Calculations on the BiCaMoNaO₆ (101) surface (P2₁, No. 4) with r2SCAN meta-GGA yield an ionization energy of 6.25 eV.
With r2SCAN+rVV10, we obtain for the ordered Rb₀.₅Li₀.₅Sn (0001) surface (R-3m, No. 166) an ionization energy of 1.81 eV.
With r2SCAN meta-GGA, we obtain for the (01-15) surface of Sr2Mg2ON2 (R-3m) an ionization energy of 2.99 eV.
Measurements on BiBrO (P4/nmm) find an ionisation energy of 5.94 eV (as-prepared powder, UPS). With DFT-LDA, we obtain for the PbFCl-type BiBrO (001) surface an ionization energy of 7.16 eV.
Calculations on the Cu₂O₃Si (110) surface (P-42m, No. 111) with r2SCAN meta-GGA yield an ionization energy of 5.33 eV.
Calculations on the Mg₂S₂Se₆Sn₃ (100) surface (P2₁3, No. 198) with r2SCAN+rVV10 yield an ionization energy of 6.14 eV.
Calculations on the O₃RbTa (211) surface (Pm-3m, No. 221) with r2SCAN meta-GGA yield an ionization energy of 6.11 eV.
Calculations on the BInLi₂S₃ (001) surface (Pnma, No. 62) with r2SCAN+rVV10 yield an ionization energy of 4.62 eV.